Q: What does r2SCAN give for NbW2MoB4 (Amm2)?
A: The a-axis lattice constant is 6.204 Å, the unit-cell edge length b is 3.191 Å and the length of lattice vector c is 8.555 Å.

Q: What does PBEsol give for iodine replacing chlorine in LuWO4Cl (P-1) (1/4 substitution)?
A: The a-axis lattice constant is 6.114 Å, the unit-cell edge length b is 6.690 Å, the length of lattice vector c is 6.757 Å, the average distance from the impurity site to the 2 nearest atoms is 2.989 Å and the volumetric strain based on volume per atom is 1.076 %.

Q: What does r2SCAN give for HfCo4Ge6 (I-42m)?
A: The a-axis lattice constant is 6.142 Å and the length of lattice vector c is 8.530 Å.

Q: What does HSE06 give for Cs substituting for Rb in RbBe2F5 (C2) (25% Cs)?
A: The a-axis lattice constant is 8.235 Å, the unit-cell edge length b is 4.645 Å, the length of lattice vector c is 6.443 Å, the average distance from the impurity site to the 6 nearest atoms is 3.088 Å and the volumetric strain based on volume per atom is 2.806 %.

Q: What does r2SCAN give for K2SnSeTe (P2_1/m)?
A: The a-axis lattice constant is 9.202 Å, the unit-cell edge length b is 4.480 Å, the length of lattice vector c is 9.788 Å and the ∠(a, c) of the conventional cell is 102.4 degrees.

Task: estimate the r2SCAN result for RbInBiH (R3m).
Answer: a-axis lattice constant 4.713 Å and length of lattice vector c 20.22 Å

Q: What does r2SCAN give for Nb5Si3 (Fmmm)?
A: The a-axis lattice constant is 9.308 Å, the unit-cell edge length b is 9.319 Å and the length of lattice vector c is 11.88 Å.

Task: estimate the r2SCAN result for Ga4NP3 (P3m1).
Answer: a-axis lattice constant 3.696 Å, length of lattice vector c 12.15 Å, ρ 4.457 g/cm^3, average nearest-neighbor distance 2.204 Å and smallest interatomic separation 1.961 Å

Task: estimate the r2SCAN result for CdZn4S2Se3 (Imm2).
Answer: a-axis lattice constant 3.973 Å, unit-cell edge length b 3.990 Å and length of lattice vector c 28.43 Å

Q: What does PBEsol give for zinc replacing iron in MnFe2Si (Fm-3m) (1/16 substitution)?
A: The a-axis lattice constant is 5.542 Å, the average distance from the impurity site to the 8 nearest atoms is 2.438 Å and the volumetric strain based on volume per atom is 1.196 %.

Task: estimate the r2SCAN result for Tl2TcF6 (P-3m1).
Answer: a-axis lattice constant 5.963 Å and length of lattice vector c 4.733 Å

Q: What does HSE06 give for BeZnTe2 (I-42d)?
A: The a-axis lattice constant is 5.905 Å, the length of lattice vector c is 11.67 Å, the ρ is 5.380 g/cm^3, the average nearest-neighbor distance is 2.501 Å and the smallest interatomic separation is 2.451 Å.

Task: estimate the r2SCAN result for platinum replacing nickel in TiCoNiCu (F-43m) (1/8 substitution).
Answer: a-axis lattice constant 5.746 Å, average distance from the impurity site to the 8 nearest atoms 2.556 Å and volumetric strain based on volume per atom 1.513 %

Task: estimate the r2SCAN result for gold replacing copper in Pd6CuAs (C2/m) (1/4 substitution).
Answer: a-axis lattice constant 5.890 Å, unit-cell edge length b 5.874 Å, length of lattice vector c 7.426 Å, average distance from the impurity site to the 12 nearest atoms 2.774 Å and volumetric strain based on volume per atom 1.736 %

Q: What does r2SCAN give for TaNbCo3Cu (Amm2)?
A: The a-axis lattice constant is 7.788 Å, the unit-cell edge length b is 4.725 Å and the length of lattice vector c is 8.240 Å.

Q: What does HSE06 give for BeCd3S4 (I-42m)?
A: The a-axis lattice constant is 5.632 Å, the length of lattice vector c is 11.13 Å, the ρ is 4.463 g/cm^3, the average nearest-neighbor distance is 2.287 Å and the smallest interatomic separation is 2.134 Å.

Q: What does r2SCAN give for phosphorus replacing nitrogen in MgHfN2 (R-3m) (1/14 substitution)?
A: The a-axis lattice constant is 3.221 Å, the length of lattice vector c is 15.56 Å, the average distance from the impurity site to the 6 nearest atoms is 2.443 Å and the volumetric strain based on volume per atom is 4.764 %.

Q: What does r2SCAN give for CdIn2Se4 (I41/amd)?
A: The a-axis lattice constant is 8.090 Å and the length of lattice vector c is 11.44 Å.

Q: What does r2SCAN give for theta-Al2Cu (I4/mcm)?
A: The a-axis lattice constant is 5.992 Å and the length of lattice vector c is 4.813 Å.
In experiments on it, a = 6.066, c = 4.874 Å (θ (tetragonal)).

Q: What does HSE06 give for Sr4SnO6 (R-3c)?
A: The a-axis lattice constant is 9.894 Å and the length of lattice vector c is 12.01 Å.

Task: estimate the r2SCAN result for V4CrCo (P4/mmm).
Answer: a-axis lattice constant 2.903 Å and length of lattice vector c 8.748 Å

Q: What does r2SCAN give for Zn substituting for Ge (site 1 of 2) in Ge3N4 (P31c) (1 in 12)?
A: The a-axis lattice constant is 8.257 Å, the length of lattice vector c is 5.975 Å, the average distance from the impurity site to the 4 nearest atoms is 1.938 Å and the volumetric strain based on volume per atom is 1.557 %.

Q: What does r2SCAN give for gallium replacing lead in CsAgPbF6 (P312) (with 25% gallium)?
A: The a-axis lattice constant is 5.999 Å, the length of lattice vector c is 6.217 Å, the average distance from the impurity site to the 6 nearest atoms is 1.904 Å and the volumetric strain based on volume per atom is -4.764 %.

Task: estimate the r2SCAN result for Cu3AsS4 (P-43m).
Answer: a-axis lattice constant 5.256 Å